Calculated properties

At the DFT-PBEsol level, Ge3Se5O in P1 shows a cell volume per atom of 24.4 Å³ per atom. According to DFT-r2SCAN, GaAl3BP5 in R3m (+1% biaxial strain in the (0001) plane) (remark: doubtful) has an εs of 10.4.